| Compound | System | Theory | Remark | Result |
|---|---|---|---|---|
| gas-phase protolysis Ni(CH2CHCH2)Cp + PH3 → Ni(PH2)Cp + CH3CHCH2 | - | ωB97X-D3(BJ) | - | H-C bond length in the second product (bond formed by the reaction) 1.10 angstrom; Mayer bond order (MBO) of the newly formed H–C bond in the second product 0.96 |
| the transition state of the gas-phase protolysis TiCpCl3 + HI → TiCl3I + CpH | singlet path | ωB97X-D3(BJ) | - | bond-forming H···C distance 1.27 angstrom; forming-bond H-C Mayer BO 0.51 |
| transition state of the gas-phase silylation NiCp(NO) + SiH4 → Ni(SiH3)(NO) + CpH | along the singlet reaction coordinate | ωB97X-D3(BJ) | spin-contaminated | bond-forming H···C distance 1.52 angstrom; forming-bond H-C Mayer BO 0.45 |
| the reactant complex of the gas-phase reaction Ru(dmpd)2 + C6H5OH → Ru(OC6H5)(dmpd) + Hdmpd | singlet; second reactant: a molecular model of a phenolic hydroxyl; surface modeled: an oxidised carbon mask, or a resist; Hdmpd: 2,4-dimethyl-1,3-pentadiene, dmpd: 2,4-dimethylpentadienyl | ωB97X-D3(BJ) | - | H–C distance (bond formed in the reaction) 2.36 angstrom; bond order (Mayer) of the H–C bond formed on going from reactants to products 0.04 |
| product complex of the gas-phase silylation Rh(MeCp)(chd) + SiH4 → Rh(SiH3)(chd) + MeCpH | singlet; MeCpH: 1-methylcyclopentadiene, chd: 1,3-cyclohexadiene | ωB97X-D3(BJ) | - | H–C distance (bond formed in the reaction) 1.10 angstrom; bond order (Mayer) of the H–C bond formed on going from reactants to products 0.94 |
| reactant adduct in the vapor-phase protolysis step Ti(CH3)Cl3 + H2O2 → Ti(OOH)Cl3 + CH4 | spin multiplicity 1 | ωB97X-D3(BJ) | - | H–C distance (bond formed in the reaction) 3.54 angstrom; bond order (Mayer) of the H–C bond formed on going from reactants to products 0.00 |
| transition state of the gas-phase protolysis Sc(MeCp)3 + HCOOH → Sc(HCOO)(MeCp)2 + MeCpH | singlet path; MeCpH: 1-methylcyclopentadiene | ωB97X-D3(BJ) | - | bond-forming H···C distance 1.45 angstrom; forming-bond H-C Mayer BO 0.42 |
| transition state of the gas-phase protolysis Pt(MeCp)(CH3)F2 + HF → Pt(MeCp)F3 + CH4 | along the singlet reaction coordinate | ωB97X-D3(BJ) | - | bond-forming H···C distance 1.29 angstrom; forming-bond H-C Mayer BO 0.51 |
| Rh(CH2CHCH2)(CO)2 + CH3CH2OH → Rh(CH3CH2O)(CO)2 + CH3CHCH2 protolysis transition state in the gas phase | along the singlet reaction coordinate | ωB97X-D3(BJ) | - | bond-forming H···C distance 1.32 angstrom; forming-bond H-C Mayer BO 0.59 |
| the reactant complex of the gas-phase protolysis Pt(CH3)(cod)Cl + HCl → Pt(cod)Cl2 + CH4 | singlet; cod: 1,5-cyclooctadiene | ωB97X-D3(BJ) | - | H–C distance (bond formed in the reaction) 3.57 angstrom; bond order (Mayer) of the H–C bond formed on going from reactants to products 0.00 |
| reactant complex of the gas-phase protolysis WH2Cp2 + HBr → WH2CpBr + CpH | spin multiplicity 1 | ωB97X-D3(BJ) | - | H–C distance (bond formed in the reaction) 2.71 angstrom; bond order (Mayer) of the H–C bond formed on going from reactants to products 0.00 |
| the transition state of the gas-phase protolysis Rh(MeCp)(chd) + CH3CH2OH → Rh(CH3CH2O)(chd) + MeCpH | singlet path; MeCpH: 1-methylcyclopentadiene, chd: 1,3-cyclohexadiene | ωB97X-D3(BJ) | - | bond-forming H···C distance 1.31 angstrom; forming-bond H-C Mayer BO 0.57 |